First-principles data

AuRhGe2S6 in P21/c, monoclinic / r2SCAN+rVV10 / ΔH_f: -0.43 eV/atom
Fe3Rh4Sn in Im-3m / DFT-r2SCAN / ΔH_f: -0.25 eV/atom
CaFeAs2 in P21/m, monoclinic / DFT-PBEsol / ΔH_f: -0.67 eV/atom
LaGeNbSe5 in Pnma, orthorhombic / r2SCAN+rVV10 / ΔH_f: -1.16 eV/atom
Fe2Ga2Te5 in C2, monoclinic / r2SCAN+rVV10 / ΔH_f: -0.24 eV/atom
Fe2PdAs2 in I4/mmm / DFT-r2SCAN / ΔH_f: 0.12 eV/atom
Ni3GaAs3 in Pm, monoclinic / r2SCAN+rVV10 / ΔH_f: -0.31 eV/atom
Ta5N3 in P21, monoclinic / DFT-r2SCAN / ΔH_f: -1.07 eV/atom
In5BiSe in P3 / r2SCAN+rVV10 / ΔH_f: -0.14 eV/atom
LaVF7 in P21/c, monoclinic / r2SCAN+U+rVV10 / ΔH_f: -3.66 eV/atom
Cd7CoCr22S40 in Cm, monoclinic / DFT-r2SCAN / ΔH_f: -0.99 eV/atom
MgPtMoO6 in P-1 / DFT-r2SCAN / ΔH_f: -1.85 eV/atom
CoPdSe2 in P42/mmc, tetragonal / DFT-PBEsol / ΔH_f: -0.16 eV/atom
NiSc2O4 in P4122, tetragonal / r2SCAN+U / ΔH_f: -3.09 eV/atom
PtIn2GeS5 in P21/m, monoclinic, spin-restricted / r2SCAN+rVV10 / ΔH_f: -0.63 eV/atom
SrInO2(NO2) in P21/c, monoclinic / DFT-r2SCAN / ΔH_f: -1.63 eV/atom
BaInNb2N5 in Pna21 / DFT-r2SCAN / ΔH_f: -0.88 eV/atom
CPN3 in R32, rhombohedral / r2SCAN+rVV10 / ΔH_f: 0.00 eV/atom
ScSbS3 in Pnma, orthorhombic / r2SCAN+rVV10 / ΔH_f: -1.27 eV/atom
Cu3PdSbSe5 in P212121, orthorhombic, spin-restricted / r2SCAN+rVV10 / ΔH_f: -0.26 eV/atom
MgSnO in P4/mmm, tetragonal / r2SCAN+rVV10 / ΔH_f: -1.96 eV/atom
Au2TiSi in P4/nmm, tetragonal / DFT-r2SCAN / ΔH_f: -0.31 eV/atom
NiNbF8 in Cmmm / r2SCAN+U+rVV10 / ΔH_f: -2.65 eV/atom
IrVO3 in R3c / r2SCAN+U / ΔH_f: -1.60 eV/atom